Calculated properties

According to ωB97X-D3(BJ), gaseous LaH (name: lanthanum monohydride) has a La-H distance of 2.074 Å.

At the r²SCAN-D4//ωB97X-D3(BJ) level, electron-impact ion-pair formation from gas-phase HfCl(OH)₃ yielding HfCl(OH)₂⁺ and OH⁻ (remark: not checked against measurements) shows a thermochemical threshold energy at 0 K of 10.87 eV.